Compound & Space group & Case & Method & Remark & Result & lab value \\
\hline
CrGeTe2 & - & (10-10) film, about 11 Å thick (on the ordered crystal's own axes) & DFT (PBE) & - & theoretical band gap 0.00 eV & - \\
Hf3VO8 & C2/m & - & r2SCAN meta-GGA & - & net spin moment 0.08 Bohr magnetons per atom & - \\
CN2Ti2V & P-3m1 & Bi_V center, 1 in 4 & r2SCAN meta-GGA & - & density of states within about 0.4 eV of the Fermi energy 0.368 states/eV per atom; spin polarization near the Fermi level 37.27 %; cell spin magnetic moment 5.271 Bohr magnetons; max. atomic spin moment ms 1.708 Bohr magnetons & - \\
Ge2SSe & Pmc21 & - & SCAN & doubtful: it includes the strain energy of another functional's geometry & E_form -0.22 eV atom⁻¹ & - \\
Al2GaO6Sc & R3 & v_Al^× center (site 2 of 2), 40-atom cell & DFT (PBE) & - & theoretical largest eigenvalue gap in the neighborhood of the Fermi level 3.906 eV; theoretical electronic gap between occupied and empty levels 0.000 eV & - \\
Al4PdZn & R-3m & In_Zn center, 1 in 4 & TPSS & - & density of states within about 0.4 eV of the Fermi energy 0.308 states/eV per atom & - \\
GeSi8Sn & R3m & Al_Sn center, 1 in 4 & DFT (PBE) & - & length of lattice vector a 3.944 Å; cell length c 48.84 Å; mean dopant-site bond length (CN = 4) 2.433 Å; change in cell volume per atom -1.123 % & - \\
Y2In & P63/mmc & (11-20) surface, 5.3 Å film & vdW-DF-C09 & - & work function φ 2.78 eV & - \\
Sn7Zr10 & P-31m & Pb_Sn center (6-fold site), 1 in 14 & DFT-LDA & doubtful: it includes the strain energy of another functional's geometry & ΔE_sub 0.57 eV & - \\
half-Heusler titanium cobalt antimonide(110) slab & F-43m & 12.5 Å film & DFT (PBE) & - & ionization potential 4.32 eV & - \\
B20 nickel monosilicide(001) slab & P213 & 6.8 Å film & DFT (PBEsol) & - & work function φ 4.78 eV & NiSi (Pnma): work function 4.7 eV \\
wurtzite InN & P63mc & (10-10) surface, 12.2 Å film & DFT-LDA & - & mean nearest-neighbour distance 2.086 Å; extent of the slab's atomic coordinates along the surface normal 10.08 Å; minimum interatomic distance 2.016 Å & - \\
GeI8Sn3 & R-3m & - & GLLB-SC & - & directionally averaged hole effective mass (harmonic mean) 0.855 m_e & - \\
Ga4SSe3 & P3m1 & I_Se center (site 2 of 3), 1 in 12 & PBE+D3(BJ) & doubtful & ΔE_sub 1.20 eV & - \\
LiNbS3 & R-3 & - & DFT (PBEsol) & - & bulk modulus B0 42 GPa & - \\
HfSTe & P3m1 & As substituting for Te, 1 in 9 & optB88-vdW & doubtful: it includes the strain energy of another functional's geometry & ΔE_sub 0.74 eV & - \\
GeSb2Se2Te2 & - & 2D sheet & r2SCAN+rVV10 & doubtful & conduction band minimum below the vacuum level 5.40 eV & - \\
lead metagermanate(001) slab & C2/m & 20.1 Å film & r2SCAN+rVV10 & - & conduction band minimum below the vacuum level 4.04 eV & - \\
AlAsGaIn2P3 & Cm & - & PBEsol+D3(BJ) & - & energy relative to the composition-weighted average of AlIn2GaAs4 and AlIn2GaP4 in their P-42m forms 4.263 meV per atom & - \\
Mg8S3Se5 & R3m & As_S center (site 3 of 3), 11.1% As & DFT (PBEsol) & - & cell spin magnetic moment 1 Bohr magnetons; max. atomic spin moment ms 0.303 Bohr magnetons & - \\
AlAs3GaIn2P & Pm & - & DFT (PBEsol) & - & mass density 4.895 g/cc; mean nearest-neighbour distance 2.454 Å; length of lattice vector a 5.819 Å; lattice constant b 4.121 Å; cell length c 16.47 Å; lattice angle β of the conventional cell 90.12 deg & - \\
LaNaOSe(11-20) slab & R3m & 12.0 Å film & HSE06@PBE & - & ionization potential 4.70 eV & - \\
B1 aluminum nitride(110) slab & - & 8.6 Å film & DFT (PBE) & - & ionization potential 4.45 eV & AlN (P63mc): ionisation energy 9.5 eV (air-exposed epitaxial film, unchanged after sputter and anneal, synchrotron ARUPS) \\
wurtzite mercury sulfide(10-10) slab & P63mc & 3.6 Å film & r2SCAN meta-GGA & - & conduction band minimum below the vacuum level 4.42 eV & - \\